DFT results

Q: What does optB88-vdW give for Al replacing Si in CaRh2Si2 in I4/mmm (1 in 10)?
A: The density of states within about 0.4 eV of the Fermi level is 0.351 states/eV per atom.

Task: estimate the vdW-DF result for chalcopyrite cadmium tin arsenide.
Answer: calculated gap between filled and empty levels 0.023 eV

Q: What does GAM give for Y4InGaO in Pm?
A: The density of states within about 0.4 eV of the Fermi level is 0.748 states/eV per atom.

Task: estimate the PBEsol result for YZn2Ge2(110) in Cmcm (7.8 Å film).
Answer: density of states within about 0.2 eV of the Fermi level 0.472 states/eV per atom